Calculated properties

Si(110), with one H on each top Si atom, etch step (*Si)(*SiH)2Si(OCH3) + H2O(g) → (*Si)(*SiH)Si(OCH3)(OH) + *SiH2 (H2O breaking the Si-Si chain bond), 1.25 nm² cell
functional: transition-state theory on HSE06-D3(BJ)//r²SCAN+rVV10 with a CCSD(T) cluster correction
remark: r2SCAN+rVV10 missed its lab check on barriers
base-10 logarithm of the reaction rate in s⁻¹ per unoccupied site, starting from the gaseous reactant at 1 Torr and 25 °C: -34.2
base-10 logarithm of the reaction rate in s⁻¹ per unoccupied site, starting from the gaseous reactant at 1 Torr and 250 °C: -18.6
base-10 logarithm of the reaction rate in s⁻¹ per unoccupied site, starting from the gaseous reactant at 1 Torr and 600 °C: -10.1
decadic logarithm of the barrier-crossing rate constant in s⁻¹ from the adsorbed state at 25 °C: -27.0

α-cristobalite SiO2(101) with 4.9 single silanols per nm², reaction O-H* + SbCl3 → O-SbCl2* + HCl (first ligand exchange), 1.63 nm² cell
functional: transition-state theory on RPBE//r²SCAN+rVV10
remark: r2SCAN+rVV10 missed its lab check on barriers; this method's largest rise lies between other states
log₁₀ of the rate of crossing the barrier from the gas, per free site, in s⁻¹, at p = 1 Torr and T = 100 °C: -9.6
log₁₀ of the rate of crossing the barrier from the gas, per free site, in s⁻¹, at p = 1 Torr and T = 200 °C: -7.6
log₁₀ of the rate of crossing the barrier from the gas, per free site, in s⁻¹, at p = 1 Torr and T = 300 °C: -6.2
log₁₀ of the rate of crossing the barrier from the gas, per free site, in s⁻¹, at p = 1 Torr and T = 400 °C: -5.2

Ge(111), with one H on each top Ge atom, etch step (*Ge)3GeBr + HBr(g) → (*Ge)2GeBr2 + *GeH (HBr breaking the Ge-Ge back bond), 1.25 nm² cell
functional: transition-state theory on HSE06-D3(BJ)//r²SCAN+rVV10
remark: r2SCAN+rVV10 missed its lab check on barriers
base-10 logarithm of the reaction rate in s⁻¹ per unoccupied site, starting from the gaseous reactant at 1 Torr and 25 °C: -26.3
base-10 logarithm of the reaction rate in s⁻¹ per unoccupied site, starting from the gaseous reactant at 1 Torr and 250 °C: -13.8
base-10 logarithm of the reaction rate in s⁻¹ per unoccupied site, starting from the gaseous reactant at 1 Torr and 600 °C: -7.0
decadic logarithm of the barrier-crossing rate constant in s⁻¹ from the adsorbed state at 25 °C: -21.1
decadic logarithm of the barrier-crossing rate constant in s⁻¹ from the adsorbed state at 250 °C: -6.7
decadic logarithm of the barrier-crossing rate constant in s⁻¹ from the adsorbed state at 600 °C: 0.9